We ran r2SCAN meta-GGA on rhombohedral UNbC$_2$ (R-3m) and found that its largest atomic moment is 1.14 μB, its magnetisation is 0.00 T, its size of the spin polarisation at Fermi level is 0.00 % and its lead of parallel spins over the best other order is -27 meV per magnetic atom.
We ran r2SCAN meta-GGA on a hexagonal Fe$_3$InSn$_2$(20-21) slab (P6/mmm) and found that its surface energy is 1.2 J/m2.
We ran DFT (PBEsol) on the (102) surface of MgGeAs2 (I-42d) and found that its surface energy is 0.7 J/m2.
When rhombohedral Ba$_7$Mg$_2$Mn$_3$V$_2$O$_{20}$ (R-3m) is calculated with r2SCAN+U, the energy of a vacancy of O in a face is 4.97 eV.
When a rhombohedral Sc$_3$MoO$_6$(21-31) slab (R-3) is calculated with r2SCAN+U, the adsorption energy of H on an anion is -0.76 eV.
When Ti2Ge3 (Fmmm) is calculated with r2SCAN meta-GGA, the volume is 16 Å³/atom.
When monoclinic Ba$_2$SiSe$_4$ (P2$_1$/m) is calculated with r2SCAN meta-GGA, the electronic permittivity by r2SCAN is 5.17.
We ran r2SCAN+rVV10 on orthorhombic BiSbTe (Pnma) and found that its shear modulus is 18 GPa and its Young's modulus is 45 GPa.